Simulation summary

When Hg$_6$S$_3$Te$_2$Se [P31m, trigonal] is calculated with PET-OMAD-S (machine-learned potential), the softest optical mode frequency at q = 0 (negative if unstable) is 16.27 cm-1.